{"formula": "clean monoclinic HfO2(001) surface", "case": "surface Hf atom (bonded to 5 O, and to As of the adsorbate; 0.9 Å below the adsorbate-free surface's top heavy atom) beside intact adsorbed AsH3, at a coverage of 0.95/nm²", "xc": "HSE06 ΔSCF on r²SCAN+rVV10 geometries", "remark": "its lab check passed, but had no case like this; the surface is metastable, as it has a lower form; its calibration, in a metal, may not carry over; less sure for a transition metal in a compound", "core-level Hf 4f7/2 binding energy (from the vacuum level of the adsorbate-free surface, calibrated to one measured line) [eV]": 22.06}
{"formula": "a single Au adatom at a B step (with a triangular microfacet) of Ti(0001)", "xc": "RPBE", "remark": "the same calculation in r2SCAN+rVV10 missed its lab check on barriers", "hopping barrier on the upper terrace [eV]": 0.096, "hopping barrier along the step's foot [eV]": 0.216, "barrier for descending the step by a hop, from its upper edge [eV]": 0.550, "Ehrlich-Schwoebel barrier by a hop (descent saddle less terrace saddle) [eV]": 0.419, "barrier for descending the step by exchange, from its upper edge [eV]": 0.443, "Ehrlich-Schwoebel barrier by exchange (descent saddle less terrace saddle) [eV]": 0.312}